With GLLB-SC, we obtain for beta-digallium triselenide ([100]–[010] shear strain: +5.4%) a hole mass (harmonic mean over directions) of 0.408 m_e.
Calculations on YAlCO (R-3m, rhombohedral) (-1.6% strain applied along the [11-20] axis) with MS0 yield a hole mass (harmonic mean over directions) of 0.437 m_e.
Calculations on NaInGeS4 (I-4) with WC (remark: doubtful) yield a hole mass (harmonic mean over directions) of 1.110 m_e.
With rVV10, we obtain for SnF4 (C2/c) (at 1 GPa) (remark: doubtful) a hole mass (harmonic mean over directions) of 2.552 m_e.
With BEEF-vdW, we obtain for Cd3Mg2Se3TeS (Cm, monoclinic) a hole mass (harmonic mean over directions) of 0.529 m_e.
Calculations on AlSnO3 (P-31m, trigonal) with vdW-DF3-opt1 yield a hole mass (harmonic mean over directions) of 0.495 m_e.
With PBEsol, we obtain for Pb2BiTaO6 (Pmm2) (remark: doubtful) a hole mass (harmonic mean over directions) of 1.360 m_e.
Calculations on Rb3Na3Cd6AsP5 (P31m, trigonal) with MS0 yield a hole mass (harmonic mean over directions) of 0.114 m_e.
With TASK, we obtain for Ga3Al2P4Sb (R3m) a hole mass (harmonic mean over directions) of 0.231 m_e and a median energy of the optical transitions of 5.424 eV.
With r2SCAN, we obtain for GeTiO3 (I4/m, tetragonal) a hole mass (harmonic mean over directions) of 1.059 m_e.
Calculations on C2HgN2 (I-42d, tetragonal) (at a pressure of 2 GPa) with rev-vdW-DF2 yield a hole mass (harmonic mean over directions) of 2.721 m_e.
With r2SCAN, we obtain for ScPS2Se2 (P1, triclinic) a hole mass (harmonic mean over directions) of 1.217 m_e, a shear modulus (Hill average) of 15.75 GPa, a Young's modulus (Hill average) of 39.78 GPa, a Poisson's ratio (Hill average) of 0.263 and a longitudinal speed of sound in a polycrystal of 3.869 km/s.
Calculations on RbAgSiBr6 (P312, trigonal) with PBEsol (remark: doubtful) yield a hole mass (harmonic mean over directions) of 3.091 m_e, a Poisson's ratio (Hill average) of 0.366, a longitudinal speed of sound in a polycrystal of 2.236 km/s, a transverse speed of sound in a polycrystal of 1.028 km/s and an elastic Debye temperature of 106.7 K.
Calculations on silver indium diselenide (P4_2/m, tetragonal) (-0.5% strain applied along the [100] axis) with PBEsol (remark: doubtful) yield a hole mass (harmonic mean over directions) of 0.744 m_e.
Calculations on KMgIrCl6 (P312) with PBEsol yield a hole mass (harmonic mean over directions) of 3.020 m_e, a shear modulus (Hill average) of 9.46 GPa, a Young's modulus (Hill average) of 24.57 GPa, an elastic constant C11 of 44.56 GPa and an elastic constant C12 of 17.96 GPa.
With r2SCAN, we obtain for MgHg2Zn3Te6 (Pmm2, orthorhombic) (at a pressure of 1 GPa) a hole mass (harmonic mean over directions) of 0.221 m_e.
Calculations on Li2GeBr4 (I4/mmm, tetragonal) with r2SCAN+rVV10 yield a hole mass (harmonic mean over directions) of 0.147 m_e.
With r2SCAN, we obtain for copper aluminum sulfide (P4_2/m, tetragonal) a hole mass (harmonic mean over directions) of 1.153 m_e, a shear modulus (Hill average) of 8.08 GPa, a Young's modulus (Hill average) of 20.30 GPa, an elastic constant C11 of 21.35 GPa and an elastic constant C12 of 4.49 GPa. In the lab, CuAlS2 (I-42d) shows a hole mass of 1.1 m_e (single crystal, heavy holes, topmost valence band V1, from exciton translation mass 1.0-1.3, exciton reflectivity analysis).
With r2SCAN, we obtain for Cs2Ba2STe2 (C2/m, monoclinic) (at the lattice parameters of Cs2Pb2STe2) a hole mass (harmonic mean over directions) of 1.949 m_e.
Calculations on Lu2ScAgO6 (P-1, triclinic) with r2SCAN (remark: doubtful) yield a hole mass (harmonic mean over directions) of 1.458 m_e.
With r2SCAN, we obtain for NiWO4 (P2/c) (remark: doubtful) a hole mass (harmonic mean over directions) of 2.293 m_e.
With r2SCAN, we obtain for Rb2Hg3Ti2S8 (P-1, triclinic) (remark: doubtful) a hole mass (harmonic mean over directions) of 1.396 m_e.
With r2SCAN, we obtain for LaAlSiO5 (C2/c, monoclinic) (remark: doubtful) a hole mass (harmonic mean over directions) of 3.134 m_e.
With r2SCAN+rVV10, we obtain for FrAgSnCl2F4 (C2, monoclinic) (remark: doubtful) a hole mass (harmonic mean over directions) of 6.283 m_e.
Calculations on KNbI5Cl (P1) with PBEsol yield a hole mass (harmonic mean over directions) of 0.575 m_e.
With r2SCAN, we obtain for B4SbAsP2 (Pm, monoclinic) ([010]–[001] shear strain: +4.5%) a hole mass (harmonic mean over directions) of 0.314 m_e, an energy relative to the unstrained cell of 9.482 meV/atom and a shear stress of 4.949 GPa.
Calculations on MgHg2Zn2Se5 (R3m, rhombohedral) with MS0 (remark: doubtful: the gap is so narrow that the bands may be inverted) yield a hole mass (harmonic mean over directions) of 0.119 m_e.
Calculations on Hf2Sn3S6Se4 (P3m1) with SCAN+rVV10 yield a hole mass (harmonic mean over directions) of 0.334 m_e.
With rVV10, we obtain for C12H8AuN5O3 (C2) (+1.5% biaxial strain in the (001) plane, other dimensions held) (remark: doubtful) a hole mass (harmonic mean over directions) of 3.025 m_e.
Calculations on CH3F2NOS (P-1) (at 2 GPa) with r2SCAN+D3(BJ) (remark: doubtful: two programs disagree under rVV10) yield a hole mass (harmonic mean over directions) of 5.302 m_e.
With TASK, we obtain for Cd2Mg6S5Te3 (P3m1) (+1% biaxial strain in the (0001) plane, other dimensions held) a hole mass (harmonic mean over directions) of 0.425 m_e.
With PBEsol, we obtain for LaMoN3 (P2_1/m, monoclinic) (remark: doubtful) a hole mass (harmonic mean over directions) of 1.350 m_e.